tetragonal Cu6HfSi2 (space group P4/mmm); DFT (r2SCAN); interband ε2 (3 eV): 14; interband ε2 (5 eV): 8.3
cubic Sc6YSe8 (space group Fm-3m); DFT (r2SCAN); interband ε2 (3 eV): 5.2; interband ε2 (5 eV): 8.4
tetragonal Bi2Pd9La (space group P4/mmm); DFT (r2SCAN); interband ε2 (0.5 eV): 49; interband ε2 (0.75 eV): 55; interband ε2 (1 eV): 36; interband ε2 (1.25 eV): 31; interband ε2 (1.5 eV): 27; interband ε2 (2 eV): 27
Sc2NiRhAl4 (space group Amm2); DFT (r2SCAN); interband ε2 (0.5 eV): 57; interband ε2 (0.75 eV): 34; interband ε2 (1 eV): 28; interband ε2 (1.25 eV): 29; interband ε2 (1.5 eV): 25; interband ε2 (2 eV): 16
tetragonal GaYCa2O (space group P4/mmm); DFT (r2SCAN); interband ε2 (3 eV): 7.8; interband ε2 (5 eV): 6.3
orthorhombic PdCu5S4 (space group Pmmn); DFT (r2SCAN); interband ε2 (0.5 eV): 38; interband ε2 (0.75 eV): 25; interband ε2 (1 eV): 20; interband ε2 (1.25 eV): 18; interband ε2 (1.5 eV): 8.7; interband ε2 (2 eV): 4.2
tetragonal SnGa5In (space group P4/mmm); DFT (r2SCAN); interband ε2 (3 eV): 7.2; interband ε2 (5 eV): 1.8
Pd4ZnIn3 (space group P4/mmm); DFT (r2SCAN); interband ε2 (3 eV): 8.0; interband ε2 (5 eV): 6.8
monoclinic As2TeSe6 (space group C2/m); r2SCAN+rVV10; interband ε2 (0.5 eV): 3.4; interband ε2 (0.75 eV): 2.8; interband ε2 (1 eV): 6.7; interband ε2 (1.25 eV): 6.5; interband ε2 (1.5 eV): 3.7; interband ε2 (2 eV): 7.6
hexagonal AuCuCa (space group P-6m2); DFT (r2SCAN); interband ε2 (3 eV): 9.4; interband ε2 (5 eV): 3.1
tetragonal SnPt3La (space group P4mm); DFT (r2SCAN); interband ε2 (3 eV): 14; interband ε2 (5 eV): 7.7
skutterudite Ru4LaSb12; DFT (r2SCAN); interband ε2 (3 eV): 24; interband ε2 (5 eV): 11
orthorhombic PdYGe3 (space group Cmmm); DFT (r2SCAN); interband ε2 (3 eV): 15; interband ε2 (5 eV): 7.7
YZr2 (space group Cmcm); DFT (r2SCAN); interband ε2 (0.5 eV): 63; interband ε2 (0.75 eV): 53; interband ε2 (1 eV): 46; interband ε2 (1.25 eV): 33; interband ε2 (1.5 eV): 29; interband ε2 (2 eV): 27
hexagonal Ga3Pd2IrMg3 (space group P-62m); DFT (r2SCAN); interband ε2 (3 eV): 9.9; interband ε2 (5 eV): 6.8
tetragonal CoS (space group P4/nmm); r2SCAN+rVV10; interband ε2 (3 eV): 8.6; interband ε2 (5 eV): 2.2
hexagonal GaCoU (space group P-62m); DFT (r2SCAN); interband ε2 (0.5 eV): 52; interband ε2 (0.75 eV): 40; interband ε2 (1 eV): 36; interband ε2 (1.25 eV): 41; interband ε2 (1.5 eV): 37; interband ε2 (2 eV): 29
Ni3Pt2Zn4 (space group C2/m); DFT (r2SCAN); interband ε2 (3 eV): 9.9; interband ε2 (5 eV): 6.8
tetragonal InPt12Mg3 (space group P4/mmm); DFT (r2SCAN); interband ε2 (3 eV): 12; interband ε2 (5 eV): 5.9
V2ZnAl (space group P4/mmm); DFT (r2SCAN); interband ε2 (3 eV): 23; interband ε2 (5 eV): 8.3
tetragonal AlRu3Hf2 (space group P4/mmm); DFT (r2SCAN); interband ε2 (0.5 eV): 21; interband ε2 (0.75 eV): 7.1; interband ε2 (1 eV): 6.4; interband ε2 (1.25 eV): 9.3; interband ε2 (1.5 eV): 14; interband ε2 (2 eV): 15
tetragonal Al4AuPd3Y2 (space group P-4m2); DFT (r2SCAN); interband ε2 (0.5 eV): 101; interband ε2 (0.75 eV): 41; interband ε2 (1 eV): 24; interband ε2 (1.25 eV): 15; interband ε2 (1.5 eV): 16; interband ε2 (2 eV): 8.0
monoclinic RhSi (space group P2_1/c); DFT (r2SCAN); interband ε2 (3 eV): 17; interband ε2 (5 eV): 10
tetragonal Ga4ZnNi5 (space group P4/mmm); DFT (r2SCAN); interband ε2 (0.5 eV): 32; interband ε2 (0.75 eV): 9.1; interband ε2 (1 eV): 5.1; interband ε2 (1.25 eV): 6.0; interband ε2 (1.5 eV): 7.2; interband ε2 (2 eV): 8.6
trigonal AlWGe (space group P3_212); DFT (r2SCAN); interband ε2 (3 eV): 17; interband ε2 (5 eV): 19
monoclinic RhSr2As2 (space group C2/m); r2SCAN+rVV10; interband ε2 (0.5 eV): 31; interband ε2 (0.75 eV): 20; interband ε2 (1 eV): 15; interband ε2 (1.25 eV): 14; interband ε2 (1.5 eV): 8.4; interband ε2 (2 eV): 6.7
monoclinic BiY5Se5 (space group C2/m); r2SCAN+rVV10; interband ε2 (3 eV): 4.1; interband ε2 (5 eV): 7.2
monoclinic Bi4Ca (space group C2/c); r2SCAN+rVV10; interband ε2 (3 eV): 15; interband ε2 (5 eV): 5.0
ScHfAu4 (space group P4/mmm); DFT (r2SCAN); interband ε2 (3 eV): 15; interband ε2 (5 eV): 12
CaIrGaSn (space group Amm2); DFT (r2SCAN); interband ε2 (0.5 eV): 50; interband ε2 (0.75 eV): 39; interband ε2 (1 eV): 24; interband ε2 (1.25 eV): 19; interband ε2 (1.5 eV): 19; interband ε2 (2 eV): 13
orthorhombic Cu5Ni5Y2 (space group Pmmm); DFT (r2SCAN); interband ε2 (0.5 eV): 105; interband ε2 (0.75 eV): 71; interband ε2 (1 eV): 45; interband ε2 (1.25 eV): 32; interband ε2 (1.5 eV): 24; interband ε2 (2 eV): 18
HfRhIrAl (space group I-4m2); DFT (r2SCAN); interband ε2 (3 eV): 12; interband ε2 (5 eV): 13